| Formula | Symmetry | Method | Volume per atom [A^3/atom] |
|---|---|---|---|
| tetragonal CaZn2GaAl | I-4m2, no. 119 | r2SCAN | 18.8 |